DFT results

Compound & System & Functional & Remark & Stable charge across the gap of Ge [e] \\
\hline
near-interface O interstitial in GeO2/Ge(001) & Δz = 1.2 Å into Ge from interface 1, 2 Ge bonded in the 0 state, 2 Ge in the -2 state & HISS & one site in one model; shallow levels aren't counted & 0.00 \\